Simulation summary

- vacant Si site near the boundary between Si3N4 and a Si(111) substrate, depth 3.7 Å in Si (interface 1), site coordinated by 4 Si: HSE06 (remark: one site in one model; one charge is only metastable; the defect moves or rebonds away from this site; this method missed its lab check) E − E_v of Si for the vertical -1 → -2 transition 1.54 eV, Franck-Condon shift in the final state of the -1 → -2 charge transition 0.11 eV, E − E_v of Si for the vertical -2 → -1 transition 1.29 eV, Franck-Condon shift in the final state of the -2 → -1 charge transition 0.15 eV, total mass-weighted displacement, -1/-2 1.6 amu^½ Å